DFT results

CaMg2Al2 in I4/mmm
functional: DFT (PBEsol)
computed band gap: 0.00 eV

SnBaSSe in Pmm2
functional: B3LYP
computed band gap: 1.32 eV